Zn on the Al site at the Σ3 (111)[1-10] symmetric tilt grain boundary of CsCl-type NiAl, solute coverage of 3.52 nm⁻²
functional: LAK + Landauer transport
remark: the same calculation in r2SCAN missed its lab check on pure metals' clean boundaries; the solute hardly binds there; the solute's site lies off the boundary plane; may not be converged
specific resistance added to the clean boundary's: 0.087 fΩ m²
specific resistance: 0.805 fΩ m²
mean electron reflection probability: 46.5 %
Landauer conductance per area: 0.5776 ×10¹⁵ S/m²

Mg-doped Σ3 (111)[1-10] coherent twin grain boundary of fcc Cu, replacing Cu, 1.51 solute atoms per nm²
functional: PBEsol + Landauer transport
remark: the same calculation in r2SCAN missed its lab check on pure metals' clean boundaries; the solute hardly binds there; the solute's site lies off the boundary plane; may not be converged
specific resistance added to the clean boundary's: 0.0057 fΩ m²
specific resistance: 0.0323 fΩ m²
mean electron reflection probability: 3.48 %
Landauer conductance per area: 1.076 ×10¹⁵ S/m²

interstitial F at the Σ3 (112)[1-10] symmetric tilt grain boundary in L12 Al3Sc, 1.22 solute atoms per nm²
functional: r2SCAN + Landauer transport
remark: this method missed its lab check on pure metals' clean boundaries; may not be converged
specific resistance added to the clean boundary's: -0.030 fΩ m²
specific resistance: 1.75 fΩ m²
mean electron reflection probability: 49.5 %
Landauer conductance per area: 0.2833 ×10¹⁵ S/m²

S at the Σ3 (112) coherent twin (symmetric tilt about [1-10]) in bcc W, replacing W, 1.36 solute atoms per nm²
functional: PBEsol + spin-orbit coupling + Landauer transport
remark: the same calculation in r2SCAN missed its lab check on pure metals' clean boundaries; the functionals differ widely on the added resistance; may not be converged
specific resistance added to the clean boundary's: 0.1 fΩ m²
specific resistance: 1.29 fΩ m²
mean electron reflection probability: 50.2 %
Landauer conductance per area: 0.3894 ×10¹⁵ S/m²

Ta substituting for Ru at the Σ3 (111)[1-10] symmetric tilt grain boundary in CsCl-type RuAl, 3.24 solute atoms per nm²
functional: PBEsol + Landauer transport
remark: the same calculation in r2SCAN missed its lab check on pure metals' clean boundaries; may not be converged
specific resistance added to the clean boundary's: 0.52 fΩ m²
specific resistance: 2.02 fΩ m²
mean electron reflection probability: 73.7 %
Landauer conductance per area: 0.3652 ×10¹⁵ S/m²

(101)-twinned MnP-type NiSi with Si replaced by Cu at the twin boundary, solute coverage of 0.99 nm⁻²
functional: LAK + Landauer transport
remark: the same calculation in r2SCAN missed its lab check on pure metals' clean boundaries; a lower structure may exist; may not be converged
specific resistance added to the clean boundary's: 0.39 fΩ m²
specific resistance: 2.15 fΩ m²
mean electron reflection probability: 57.0 %
Landauer conductance per area: 0.2656 ×10¹⁵ S/m²

Ru substituting for Cu at the Σ5 (310)[001] symmetric tilt grain boundary in θ-CuAl2, solute coverage of 1.1 nm⁻²
functional: PBEsol + Landauer transport
remark: the same calculation in r2SCAN missed its lab check on pure metals' clean boundaries; may include another fault beside the boundary; the solute hardly binds there; the solute's site lies off the boundary plane; may not be converged
specific resistance added to the clean boundary's: 0.096 fΩ m²
specific resistance: 0.543 fΩ m²
mean electron reflection probability: 34.2 %
Landauer conductance per area: 0.6296 ×10¹⁵ S/m²

Ru substituted for Ti at the (113) twin boundary in TiSi2 (C54 structure), 2.79 at./nm² of solute, a < b < c
functional: LAK + Landauer transport
remark: the same calculation in r2SCAN missed its lab check on pure metals' clean boundaries; the solute changed the boundary's structure; may not be converged
specific resistance added to the clean boundary's: 0.74 fΩ m²
specific resistance: 2.40 fΩ m²
mean electron reflection probability: 59.2 %
Landauer conductance per area: 0.2467 ×10¹⁵ S/m²

P substituting for Si at the Σ3 (112)[1-10] symmetric tilt grain boundary of fluorite CoSi2, solute coverage of 0.96 nm⁻²
functional: r2SCAN + Landauer transport
remark: this method missed its lab check on pure metals' clean boundaries; the solute hardly binds there; the solute's site lies off the boundary plane; may not be converged
specific resistance added to the clean boundary's: 0.030 fΩ m²
specific resistance: 1.74 fΩ m²
mean electron reflection probability: 58.5 %
Landauer conductance per area: 0.3362 ×10¹⁵ S/m²

tungsten at the symmetric [1-10] tilt boundary Σ3 (112) of fcc iridium, replacing Ir, 5.52 solute atoms per nm²
functional: LAK + Landauer transport
remark: the same calculation in r2SCAN missed its lab check on pure metals' clean boundaries; the solute hardly binds there; the solute's site lies off the boundary plane; may not be converged
specific resistance added to the clean boundary's: 0.251 fΩ m²
specific resistance: 0.854 fΩ m²
mean electron reflection probability: 62.7 %
Landauer conductance per area: 0.7341 ×10¹⁵ S/m²

[1-10]-axis Σ11 (113) symmetric tilt CSL boundary with ruthenium solute atoms in body-centred cubic molybdenum, replacing Mo, 1.01 solute atoms per nm²
functional: r2SCAN + Landauer transport
remark: this method missed its lab check on pure metals' clean boundaries; may not be converged
specific resistance added to the clean boundary's: 0.029 fΩ m²
specific resistance: 0.886 fΩ m²
mean electron reflection probability: 51.9 %
Landauer conductance per area: 0.5860 ×10¹⁵ S/m²

H in the Σ = 5 (210) symmetric tilt boundary of fcc Al, tilt axis [001], interstitial segregant, 5.61 atoms/nm² of boundary
functional: PBEsol + Landauer transport
remark: the same calculation in r2SCAN missed its lab check on pure metals' clean boundaries; the solute changed the boundary's structure; may not be converged
specific resistance added to the clean boundary's: 0.103 fΩ m²
specific resistance: 0.489 fΩ m²
mean electron reflection probability: 42.2 %
Landauer conductance per area: 0.8631 ×10¹⁵ S/m²